[transition-state theory on optB88-vdW//r²SCAN+rVV10] clean Ru(0001) surface, reaction Hf(NMe2)4 → Hf(NMe2)3* + NMe2* (Hf(NMe2)4 = tetrakis(dimethylamido)hafnium) at a full inhibitor layer of butanethiol (bound by BuSH → C4H9S* + ½ H2; 5.7 per nm²), 1.57 nm² periodic slab, gas held at 10 Pa (remark: not checked against measurements; a surface atom is drawn up, over an unknown barrier; from a constrained structure, not a true saddle; the final products' energy is unknown; with estimated vibrations): log10(net TOF / s⁻¹) at 150 °C, without competing reactions = -80.9, log10(net TOF / s⁻¹) at 250 °C, without competing reactions = -66.7, log10(net TOF / s⁻¹) at 350 °C, without competing reactions = -57.1
[HSE06 on r²SCAN geometries] low-density non-crystalline InGaZnO4 (mass density 4.75 g/cm³), O atom (bonded to 2 In and 1 Zn; 3.38 Å from the defect) at an O vacancy holding two H (charge +2; as one H on metal and a hydroxyl; the missing O was bonded to 2 In and 1 Ga; nearest metals Ga at 1.7 Å, In at 2.0 Å, In at 2.4 Å, Ga at 3.3 Å and Zn at 3.8 Å) (remark: such values missed their lab check; a learned potential made the glass): C_Q(¹⁷O) = 3.98 MHz
[ωB97M-V/SMD//B3LYP-D4] hydrolytic cleavage of the silicon–carbon bond in Si(CH2SiH3)2F-CH2SiH3 (a molecular model for SiC or SiCO) by H3O⁺ in aqueous acid, extra explicit H2O: 3, etchant: 1 mol/L, pathway: direct, no adduct (remark: this method missed its lab check; probably too high, as the hydronium must stay beside the bond): electronic energy of the reactant complex relative to the isolated reactants = -26.9 kJ mol⁻¹, electronic energy of the first transition state relative to the separated reactants (2 H transfers) = 113.1 kJ/mol, electronic energy of the intermediate relative to the separated reactants (with the bond whole) = 96.7 kJ/mol, electronic energy of the product complex relative to the isolated reactants = -107.7 kJ mol⁻¹
[transition-state theory on optB88-vdW//r²SCAN+rVV10] dried a-SiO2 with strained, exposed Si sites and 1.4 free OH/nm², reaction MoCl5 → MoCl4* + Cl* at a full inhibitor layer of butanethiol (bound by BuSH → C4H9S* + H*; 0.7 per nm²), 1.45 nm² periodic slab, gas held at 10 Pa (remark: not checked against measurements; one patch of a glass that a learned potential made; the slab has a lower form; with estimated vibrations): Arrhenius E_a of the reaction from the adsorbed state at 400 °C = 0.98 eV, log10 k_fwd (k_fwd in s⁻¹, adsorbed reactant) at 400 °C = 5.8, base-10 logarithm of the reverse rate coefficient in s⁻¹ at 400 °C = 3.1, log10 of the forward rate per site in s⁻¹ at 400 °C, ignoring the reverse reaction = -1.8
[hybrid DFT (HSE06)] vacancy of Se beside a vacancy of Se across the layer in free-standing monolayer 2H-MoSe2 (remark: such values missed their lab check): E(0/-1) - E_VBM = 1.47 eV, E_CBM - E(0/-1) = 0.51 eV, vacuum-referenced (0/-1) charge transition level = -4.25 eV
[r²SCAN ΔSCF on HSE06 geometries] SiO2 on Si(001) (model 2), Si atom (bonded to 4 O at 1.60 to 1.61 Å; 4.0 Å into the amorphous SiO2 from the interface) in a stack (remark: atoms' shifts narrowly missed their lab check; one small model of the interface; the frozen core made Si's shifts 12% too large in test molecules; includes this model's interface dipole): Si 2p binding energy shift relative to the average inside the Si layer = 3.98 eV
[HSE06 ΔSCF on r²SCAN geometries] zinc blende boron nitride, Si_B defect, charge +1, atom: B with 4 N at 1.54 to 1.57 Å, 2.6 Å from the defect (remark: such values missed their lab check, which had only other elements): ΔBE(B 1s) vs. defect-free bulk = 0.86 eV
[hybrid DFT (HSE06)] InAl7N8 in Cm, interstitial W, an ordered alloy (remark: a lower state may be missing; a charge may not be stable; a further charge may be stable; this method missed its lab check): maximum stable charge state = 6 e
[PBEsol ΔSCF on r²SCAN+rVV10 geometries] hydroxylated anatase TiO2(001), with 4.7 terminal OH per nm², surface Ti atom (bonded to 5 O, and to N of the adsorbate; 1.5 Å below the adsorbate-free surface's top heavy atom) beside the adsorbed product of the step O-H* + O-Ti(NMe2)3* → (O)2Ti(NMe2)2* + HNMe2 (earlier: Ti(NMe2)4 binds at O-H and loses NMe2 as HNMe2), coverage 0.78 per nm² (remark: its lab check passed, but had no case like this; the real surface's full reconstruction is left out; the product may have lower forms; less sure, as electrons probably drifted into a level that the hole pulls down; less sure for a transition metal in a compound): Ti 2p3/2 core-level shift with respect to the substrate line = -0.36 eV
[r²SCAN + defect scattering theory] Al3Sc in Pm-3m, interstitial P (remark: not checked against measurements; a host atom left its site as it relaxed): residual resistivity increase per at.% of defects, dilute limit = 16.5 μΩ cm per at.%
[rev-vdW-DF2//r²SCAN+rVV10] amorphous Ta2O5 with 4.7 OH per nm², reaction Hf(NMe2)4 → HfC8H24N4(H2)* (in which the surface's O-H bond parts, with what it took from the surface in brackets; Hf(NMe2)4 = tetrakis(dimethylamido)hafnium) at a full inhibitor layer of bis(dimethylamino)dimethylsilane (bound by SiMe2(NMe2)2 + H* → SiC4H12N* + C2H7N; 3.1 per nm²), less one molecule per cell,, 1.27 nm² cell (remark: not checked against measurements; one patch of a glass that a learned potential made; the slab has a lower form): energy of the adsorbed products relative to the separated reactants = -1.31 eV
[transition-state theory on rev-vdW-DF2//r²SCAN+rVV10] amorphous Si3N4 with 4.3 NH2 and 4.3 NH per nm², carrying the product of N-H* + Ru(C6H6)(chd) → N-Ru(C6H6)(chd·H)*, reaction Ru(C6H6)(chd·H)* + H2 → RuH(C6H6)(chd·H)* + H* (with that H on an atom that held the fragment), 1.16 nm² cell, gas at 10 Pa (remark: not checked against measurements; a lower path may exist; its edge-sharing tetrahedra may be unusually reactive; one patch of a glass that a learned potential made; the precursor's own reaction is doubtful; the product can fall back, so it assumes a further step that takes 1 s; the slab has a lower form; with estimated vibrations): log10(net TOF / s⁻¹) at 150 °C, without competing reactions = -6.6, log10(net TOF / s⁻¹) at 250 °C, without competing reactions = -7.4, log10(net TOF / s⁻¹) at 350 °C, without competing reactions = -8.0, log10(net TOF / s⁻¹) at 450 °C, without competing reactions = -8.4